{"compound": "Zn3Al2Te6 (20-1) surface", "space_group": "C2", "method": "r2SCAN+rVV10", "surface energy [J/m2]": 0.44}
{"compound": "pyrochlore dysprosium stannate (111) surface", "method": "DFT (r2SCAN)", "surface energy [J/m2]": 1.37}
{"compound": "Ra3ZnO4", "space_group": "R-3c", "system": "(0001) surface", "method": "DFT (r2SCAN)", "remark": "may be polar", "surface energy [J/m2]": 0.67}
{"compound": "PdIn2 (331) surface", "space_group": "Fm-3m", "method": "DFT (r2SCAN)", "surface energy [J/m2]": 0.91}
{"compound": "CaCu3Mn2Ru2O12 (100) surface", "space_group": "C2/m", "method": "DFT (r2SCAN)", "surface energy [J/m2]": 1.40}
{"compound": "NbVGeC", "space_group": "P63mc", "system": "(20-23) surface", "method": "DFT (r2SCAN)", "surface energy [J/m2]": 2.13}
{"compound": "ScRhGe (20-21) surface", "space_group": "P-62m", "method": "DFT (r2SCAN)", "surface energy [J/m2]": 1.69}
{"compound": "gamma-copper(I) bromide (110) surface", "method": "DFT (r2SCAN)", "surface energy [J/m2]": 0.09}
{"compound": "Sr2Pd5Sb3 (110) surface", "space_group": "Ibam", "method": "DFT (r2SCAN)", "remark": "perhaps lowered by a distortion", "surface energy [J/m2]": 0.84}
{"compound": "Pd2PtCu (021) surface", "space_group": "Cmmm", "method": "DFT (r2SCAN)", "surface energy [J/m2]": 1.64}
{"compound": "MgIrIn5 (101) surface", "space_group": "P4/mmm", "method": "DFT (r2SCAN)", "surface energy [J/m2]": 0.45}
{"compound": "Nb13In3 (311) surface", "space_group": "Fm-3", "method": "DFT (r2SCAN)", "surface energy [J/m2]": 2.18}
{"compound": "ordered Sr0.25Ca0.75O (021) surface", "space_group": "Cmmm", "method": "DFT (r2SCAN)", "surface energy [J/m2]": 0.70}
{"compound": "Sr2GdBiO6 (010) surface", "space_group": "P2_1/c", "method": "DFT (r2SCAN)", "surface energy [J/m2]": 1.17}
{"compound": "ordered Mg0.5Zn0.5Ga (221) surface", "space_group": "P4/mmm", "method": "DFT (r2SCAN)", "surface energy [J/m2]": 0.65}
{"compound": "RbCO2N4 (100) surface", "space_group": "P-1", "method": "DFT (r2SCAN)", "surface energy [J/m2]": 0.18}
{"compound": "Sm3Mg4Ga4 (110) surface", "space_group": "Immm", "method": "DFT (r2SCAN)", "surface energy [J/m2]": 1.13}
{"compound": "NaTl", "space_group": "Cmcm", "system": "(100) surface", "method": "r2SCAN+rVV10", "surface energy [J/m2]": 0.34}
{"compound": "cubic Cs2NaSbCl6 (331) surface", "method": "r2SCAN+rVV10", "remark": "perhaps lowered by a distortion", "surface energy [J/m2]": 0.32}
{"compound": "LiCo3Ga4", "space_group": "Pmmm", "system": "(001) surface", "method": "DFT (r2SCAN)", "surface energy [J/m2]": 1.10}
{"compound": "Zr5Sb3O", "space_group": "P63/mcm", "system": "(11-22) surface", "method": "DFT (PBEsol)", "surface energy [J/m2]": 1.15}
{"compound": "KInSe2 (102) surface", "space_group": "I-42d", "method": "r2SCAN+rVV10", "surface energy [J/m2]": 0.46}
{"compound": "Sr3Y2Ge3O12 garnet (110) surface", "method": "DFT (r2SCAN)", "surface energy [J/m2]": 1.40}
{"compound": "Pd3Cu13 (001) surface", "space_group": "Amm2", "method": "DFT (r2SCAN)", "surface energy [J/m2]": 1.70}
{"compound": "Ti6ON (2-1-14) surface", "space_group": "P-31c", "method": "DFT (r2SCAN)", "surface energy [J/m2]": 2.32}
{"compound": "Ba3Sr3Sb2N2", "space_group": "P63/mmc", "system": "(21-30) surface", "method": "r2SCAN+rVV10", "remark": "may be polar", "surface energy [J/m2]": 0.83}
{"compound": "MnAl3 (112) surface", "space_group": "I4/mmm", "method": "DFT (r2SCAN)", "surface energy [J/m2]": 0.91}
{"compound": "ordered Mg0.25Cd0.25Zn0.5O (120) surface", "space_group": "Pmn2_1", "method": "DFT (r2SCAN)", "surface energy [J/m2]": 1.16}
{"compound": "Th3Mn (021) surface", "space_group": "Cmcm", "method": "DFT (r2SCAN)", "surface energy [J/m2]": 1.23}
{"compound": "Ag2CdSnSe3S (111) surface", "space_group": "Cm", "method": "r2SCAN+rVV10", "surface energy [J/m2]": 0.49}
{"compound": "Sr2Pd4As3 (114) surface", "space_group": "I-4m2", "method": "DFT (r2SCAN)", "surface energy [J/m2]": 0.86}
{"compound": "GeTe2", "space_group": "I-42d", "system": "(101) surface", "method": "r2SCAN+rVV10", "surface energy [J/m2]": 0.33}